First-principles data

Ga2Sc2BN5 (space group No. 44) / HSE06 / calculated band gap 3.1 eV